When Ce2O3 [P-3m1] is calculated with r2SCAN0 (remark: in its own antiferromagnetic order), the magnetic moment per atom is 0.00 μB/atom.

We ran MS2 on CrP4 [C2/c] (remark: in its own antiferromagnetic order) and found that its magnetic moment per atom is 0.00 μB/atom.